formula; symmetry; method; mean interband ε″ (800–2500 nm)
CoPd3In2Se6; No. 164; DFT (r2SCAN); 25
Ba2Pt6InGe; No. 12; DFT (r2SCAN); 27